At the r2SCAN meta-GGA level, the (023) face of Hf3MnN in Cmcm shows a surface energy of 2.10 J/m².
According to r2SCAN meta-GGA, sodium tellurate in Pbcn has a calculated band gap of 2.78 eV.
At the r2SCAN meta-GGA level, Ta4Fe3Os in Pmmm (without spin polarization) shows a density of 15.47 g/cm³, a cohesive energy of 6.70 eV/atom and a states at Fermi level of 1.295 per eV per atom.
According to r2SCAN+U, BiCu7O12 in Im-3 has a bulk modulus of 201 GPa.